DFT results

At the r²SCAN level, CsNbO$_3$ [P2$_1$/c, no. 14] (at T = 600 K) shows a median group velocity of heat-carrying phonons along the direction of lowest thermal conductivity of 0.97 km/s and a median phonon lifetime (heat-carrying modes, minimum-κ direction) of 2.5 ps.
According to r²SCAN, Pr$_2$Te$_4$O$_{11}$ [C2/c, no. 15] (at T = 300 K) has a median group velocity of heat-carrying phonons along the direction of lowest thermal conductivity of 1.4 km/s and a median phonon lifetime (heat-carrying modes, minimum-κ direction) of 11 ps.
According to r²SCAN, La$_4$O$_4$SeS$_2$ [Amm2, no. 38] (at T = 600 K) has a median group velocity of heat-carrying phonons along the direction of lowest thermal conductivity of 1.9 km/s and a median phonon lifetime (heat-carrying modes, minimum-κ direction) of 12 ps.
According to r2SCAN+rVV10, BaZnGeSe$_4$ [Ama2, no. 40] (at T = 300 K) has a median group velocity of heat-carrying phonons along the direction of lowest thermal conductivity of 1.3 km/s and a median phonon lifetime (heat-carrying modes, minimum-κ direction) of 24 ps.